{"compound": "gold", "system": "Mo-vacancy complex, lowest-energy structure on the migration pathway", "method": "RPBE", "local moment on the solute [μB]": 2.3, "change in the total moment from the defect [μB]": 3.5}
{"compound": "face-centered cubic cobalt", "system": "Ge on a lattice site", "method": "PBEsol", "local moment on the solute [μB]": -0.1, "change in the total moment from the defect [μB]": -3.5}